First-principles data

Q: What does DFT-HSE06 give for Ga on Si's site next to In on Si's site in diamond cubic Si (Fd-3m) (charge -1, spin 1/2, about C3v symmetry, nucleus: Si with 3 Si at 2.33 to 2.34 Å and 1 In at 2.52 Å, 4.2 Å from the atom with the most spin, mean of 3 alike) (remark: the isotropic part lacks core polarization)?
A: The ²⁹Si A-tensor principal component of least magnitude is -3.20 MHz, the intermediate-magnitude principal value of the ²⁹Si hyperfine tensor is -3.81 MHz and the ²⁹Si A-tensor eigenvalue of greatest magnitude is -13.2 MHz.

Q: What does DFT-HSE06 give for B substituting for C in 3C-SiC (No. 216) (3C polytype, charge +1, spin 1, about C3v symmetry, nucleus: Si with 3 C at 1.89 Å and 1 B at 1.93 Å, 1.93 Å from the atom with the most spin) (remark: the ground state is unsure; the isotropic part lacks core polarization)?
A: The ²⁹Si A-tensor principal component of least magnitude is 19.1 MHz, the intermediate-magnitude principal value of the ²⁹Si hyperfine tensor is 19.1 MHz and the ²⁹Si A-tensor eigenvalue of greatest magnitude is 20.8 MHz.